Simulation summary

r²SCAN run on amorphous oxide of In and Ga in the atomic ratio 1:1, Ga atom (bonded to 4 O; 3.87 Å from the defect) at an O vacancy holding one H (charge +1; as H on metal; the missing O was bonded to 2 In and 2 Ga; nearest metals Ga at 2.1 Å, In at 2.2 Å, Ga at 2.4 Å, In at 2.9 Å and In at 3.4 Å) (remark: such values missed their lab check; a learned potential made the glass; the structure isn't a minimum in HSE06; the sign means little, as η is near 1) finished: ⁷¹Ga quadrupole coupling constant (C_Q) = -19.8 MHz, quadrupolar asymmetry = 0.94
ωB97X-D3(BJ) run on gas-phase abstraction from GaF3 by GeH3 to form GaF2 and GeH3F finished: ΔS_r(T = 298 K, P = 1 bar) = 8.9 J/(mol K), zero-point vibrational energy contribution to the heat of reaction = 6.5 kJ/mol
HISS run on interstitial H near the interface of Al2O3 on Ge(001), 0.9 Å into the amorphous Al2O3 from interface 1, the upper (001) face of Ge against Al2O3, bonded to 1 O at charge +1, bonded to 1 O at charge -1, Fermi level at the VBM of Ge, against H2 molecules (remark: one site in one model; includes a wider rearrangement of the stack; the H stays a proton, with its electrons on the stack's own atoms; not checked against measurements) finished: formation energy, charge state 0 = -0.37 eV, formation energy, charge state -1 = -0.24 eV
PBE0-D3(BJ)//ωB97X-D3(BJ) run on gas-phase protolysis Rh(hfac)(CO)2 + CH3CH(CH3)OH → Rh(CH3CH(CH3)O)(CO)2 + Hhfac, Hhfac: hexafluoroacetylacetone (enol), hfac: hexafluoroacetylacetonate (remark: the same calculation in ωB97M-V missed its lab check on activation energies; a lower saddle may exist) finished: enthalpy of activation at 298 K (singlet pathway, from separated reactants) = 133.3 kJ/mol